Computed values

With r2SCAN+rVV10, we obtain for the etch step (*O)ZrF3 + HCl(g) → *OH + ZrClF3(g) (HCl breaking the last Zr-O back bond; once the site has reacted with 2 HF; Zr in place of the reacting Si atom; the site also has a dative bond to *OH) on α-cristobalite SiO<sub>2</sub> cut along the (101) plane and hydroxylated to 4.9 Q³ Si–OH groups per nm² (periodic slab with a lateral area of 1.63 nm²) a highest occupied level of the slab relative to the vacuum level before reaction of -8.51 eV, a LUMO level of the slab before the etch step (E<sub>vac</sub> = 0) of -2.16 eV, a highest occupied energy level of the slab relative to vacuum after the reaction step and removal of any gaseous product of -8.14 eV and a lowest unoccupied energy level of the slab relative to vacuum after the reaction step and removal of any gaseous product of -1.57 eV.